Calculated properties

crystal  system  theory  remark  solution energy (taking up bixbyite Gd2O3 and giving off monoclinic HfO2) [eV per Gd]
M-phase (P21/c) Hf$_{0.5}$Zr$_{0.5}$O$_2$ ($\bar{1}$11) film with 6 layers of metal ions and vacuum on both sides  Hf and Zr in alternate planes, with 2 H2O taken up on each face, doped with 2 Gd for Hf and 1 O vacancy per 44 Å² cell, dopants in the second cation layer at the face with the higher vacuum level before doping  one-shot HSE06 on r2SCAN+rVV10 orbitals and geometries  not checked against measurements  0.476